According to r2SCAN molecular dynamics, the recoil ejection of SiF from the surface of Si(100)-(2×1) with F-saturated dimers (1 F on each dimer Si) (same velocity given to every atom of SiF at 50° from the outward normal, random unshadowed azimuth, Si-Si bonds to the surface: 3, Si 1.51 Å beneath the highest atom, 1.18 nm² cell, T = 0 K) (remark: not checked against measurements; may be off, as the trajectory didn't conserve energy well) has a kinetic energy left in the outward centre-of-mass motion of SiF2 once free of the surface, estimated for a recoil of 7.925 eV of 0.22 eV.